Computed values

Within r²SCAN+rVV10, amorphous Ge–Se–S (38 at.% Ge, 34 at.% Se and 28 at.% S) (remark: a learned potential made the glass) is found to have a harmonic heat capacity (100 K) of 0.238 J/(g K), a harmonic heat capacity (150 K) of 0.297 J/(g K), a harmonic heat capacity (200 K) of 0.331 J/(g K), a harmonic heat capacity (250 K) of 0.350 J/(g K), a harmonic heat capacity (300 K) of 0.362 J/(g K) and a harmonic heat capacity (400 K) of 0.375 J/(g K). Within r²SCAN+rVV10, amorphous In–Sb–Se (18 at.% In, 6 at.% Sb and 76 at.% Se) (remark: a learned potential made the glass) is found to have a harmonic heat capacity (100 K) of 0.212 J/(g K), a harmonic heat capacity (150 K) of 0.245 J/(g K), a harmonic heat capacity (200 K) of 0.260 J/(g K), a harmonic heat capacity (250 K) of 0.268 J/(g K), a harmonic heat capacity (300 K) of 0.273 J/(g K) and a harmonic heat capacity (400 K) of 0.277 J/(g K). Within r²SCAN+rVV10, amorphous As32Ge31Te37 (remark: a learned potential made the glass) is found to have a harmonic heat capacity (100 K) of 0.194 J/(g K), a harmonic heat capacity (150 K) of 0.227 J/(g K), a harmonic heat capacity (200 K) of 0.243 J/(g K), a harmonic heat capacity (250 K) of 0.251 J/(g K), a harmonic heat capacity (300 K) of 0.255 J/(g K) and a harmonic heat capacity (400 K) of 0.260 J/(g K). Within r²SCAN+rVV10, amorphous In0.47Sn0.3Zr0.23Ox (remark: a learned potential made the glass) is found to have a harmonic heat capacity (500 K) of 0.448 J/(g K) and a harmonic heat capacity (600 K) of 0.462 J/(g K). Within r²SCAN+rVV10, amorphous Zr44Hf25Ti25Ta6 oxide (remark: a learned potential made the glass) is found to have a harmonic heat capacity (100 K) of 0.156 J/(g K), a harmonic heat capacity (150 K) of 0.243 J/(g K), a harmonic heat capacity (200 K) of 0.313 J/(g K), a harmonic heat capacity (250 K) of 0.365 J/(g K), a harmonic heat capacity (300 K) of 0.403 J/(g K) and a harmonic heat capacity (400 K) of 0.451 J/(g K). amorphous Ta53Nb47 oxide was studied in r²SCAN+rVV10 (remark: a learned potential made the glass; the cells have voids), where its harmonic heat capacity (500 K) equals 0.427 J/(g K) and its harmonic heat capacity (600 K) equals 0.443 J/(g K). amorphous Si0.62La0.38Ox was studied in r²SCAN+rVV10 (remark: a learned potential made the glass), where its harmonic heat capacity (500 K) equals 0.588 J/(g K) and its harmonic heat capacity (600 K) equals 0.617 J/(g K). amorphous Sb24As10Te58Se8 was studied in r²SCAN+rVV10 (remark: a learned potential made the glass), where its harmonic heat capacity (500 K) equals 0.211 J/(g K) and its harmonic heat capacity (600 K) equals 0.212 J/(g K). Within r²SCAN+rVV10, amorphous Ge–S (42 at.% Ge and 58 at.% S) (remark: a learned potential made the glass) is found to have a harmonic heat capacity (100 K) of 0.273 J/(g K), a harmonic heat capacity (150 K) of 0.357 J/(g K), a harmonic heat capacity (200 K) of 0.407 J/(g K), a harmonic heat capacity (250 K) of 0.438 J/(g K), a harmonic heat capacity (300 K) of 0.456 J/(g K) and a harmonic heat capacity (400 K) of 0.477 J/(g K). Within r²SCAN, amorphous W–Zr–Ti–Si (61 at.% W, 13 at.% Zr, 9 at.% Ti and 17 at.% Si) (remark: a learned potential made the glass) is found to have a harmonic heat capacity (500 K) of 0.182 J/(g K) and a harmonic heat capacity (600 K) of 0.184 J/(g K). Within r²SCAN+rVV10, amorphous AlLaOx (Al:La = 72:28) (remark: a learned potential made the glass) is found to have a harmonic heat capacity (500 K) of 0.652 J/(g K) and a harmonic heat capacity (600 K) of 0.681 J/(g K). amorphous Sn0.6In0.2W0.2Ox was studied in r²SCAN+rVV10 (remark: a learned potential made the glass), where its harmonic heat capacity (100 K) equals 0.151 J/(g K), its harmonic heat capacity (150 K) equals 0.223 J/(g K), its harmonic heat capacity (200 K) equals 0.278 J/(g K), its harmonic heat capacity (250 K) equals 0.321 J/(g K), its harmonic heat capacity (300 K) equals 0.352 J/(g K) and its harmonic heat capacity (400 K) equals 0.393 J/(g K). amorphous Si0.51B0.36Al0.13Ox was studied in r²SCAN+rVV10 (remark: a learned potential made the glass; the cells have voids), where its harmonic heat capacity (500 K) equals 1.05 J/(g K) and its harmonic heat capacity (600 K) equals 1.12 J/(g K). amorphous Sb50S25Se25 was studied in r²SCAN+rVV10 (remark: a learned potential made the glass), where its harmonic heat capacity (100 K) equals 0.203 J/(g K), its harmonic heat capacity (150 K) equals 0.237 J/(g K), its harmonic heat capacity (200 K) equals 0.254 J/(g K), its harmonic heat capacity (250 K) equals 0.263 J/(g K), its harmonic heat capacity (300 K) equals 0.268 J/(g K) and its harmonic heat capacity (400 K) equals 0.274 J/(g K). amorphous Ga52Si28W20 oxide was studied in r²SCAN+rVV10 (remark: a learned potential made the glass; the cells have voids), where its harmonic heat capacity (500 K) equals 0.553 J/(g K) and its harmonic heat capacity (600 K) equals 0.579 J/(g K). Within r²SCAN, amorphous tantalum-copper (50 at.% Ta and 50 at.% Cu) (remark: a learned potential made the glass; some cells are partly ordered) is found to have a harmonic heat capacity (500 K) of 0.201 J/(g K) and a harmonic heat capacity (600 K) of 0.202 J/(g K). amorphous SnAlInZnOx (Sn:Al:In:Zn = 79:7:7:7) was studied in r²SCAN+rVV10 (remark: a learned potential made the glass), where its harmonic heat capacity (100 K) equals 0.159 J/(g K), its harmonic heat capacity (150 K) equals 0.240 J/(g K), its harmonic heat capacity (200 K) equals 0.304 J/(g K), its harmonic heat capacity (250 K) equals 0.352 J/(g K), its harmonic heat capacity (300 K) equals 0.388 J/(g K) and its harmonic heat capacity (400 K) equals 0.433 J/(g K). amorphous silicon-carbon (34 at.% Si and 66 at.% C, density 2.610 g/cm³) was studied in r²SCAN+rVV10 (remark: a learned potential made the glass), where its harmonic heat capacity (500 K) equals 1.06 J/(g K) and its harmonic heat capacity (600 K) equals 1.15 J/(g K). amorphous Ga–Ge–Se (10 at.% Ga, 25 at.% Ge and 65 at.% Se) was studied in r²SCAN+rVV10 (remark: a learned potential made the glass), where its harmonic heat capacity (500 K) equals 0.319 J/(g K) and its harmonic heat capacity (600 K) equals 0.321 J/(g K). Within r²SCAN+rVV10, amorphous Si68Al26B6 oxynitride with 45% N (remark: a learned potential made the glass) is found to have a harmonic heat capacity (500 K) of 0.986 J/(g K) and a harmonic heat capacity (600 K) of 1.05 J/(g K). amorphous Si7N3 (density 2.607 g/cm³) was studied in r²SCAN+rVV10 (remark: a learned potential made the glass), where its harmonic heat capacity (100 K) equals 0.235 J/(g K), its harmonic heat capacity (150 K) equals 0.399 J/(g K), its harmonic heat capacity (200 K) equals 0.533 J/(g K), its harmonic heat capacity (250 K) equals 0.636 J/(g K), its harmonic heat capacity (300 K) equals 0.715 J/(g K) and its harmonic heat capacity (400 K) equals 0.823 J/(g K). Within r²SCAN+rVV10, amorphous Ta0.61Nb0.17Bi0.11Ge0.11Ox (remark: a learned potential made the glass) is found to have a harmonic heat capacity (500 K) of 0.376 J/(g K) and a harmonic heat capacity (600 K) of 0.390 J/(g K). amorphous Ti0.65Pb0.19Nb0.16Ox was studied in r²SCAN+rVV10 (remark: a learned potential made the glass), where its harmonic heat capacity (100 K) equals 0.195 J/(g K), its harmonic heat capacity (150 K) equals 0.293 J/(g K), its harmonic heat capacity (200 K) equals 0.370 J/(g K), its harmonic heat capacity (250 K) equals 0.428 J/(g K), its harmonic heat capacity (300 K) equals 0.470 J/(g K) and its harmonic heat capacity (400 K) equals 0.525 J/(g K). amorphous C:H (39 at.% H, density 1.654 g/cm³) was studied in r²SCAN+rVV10 (remark: a learned potential made the glass), where its harmonic heat capacity (100 K) equals 0.265 J/(g K), its harmonic heat capacity (150 K) equals 0.446 J/(g K), its harmonic heat capacity (200 K) equals 0.631 J/(g K), its harmonic heat capacity (250 K) equals 0.820 J/(g K), its harmonic heat capacity (300 K) equals 1.01 J/(g K) and its harmonic heat capacity (400 K) equals 1.37 J/(g K).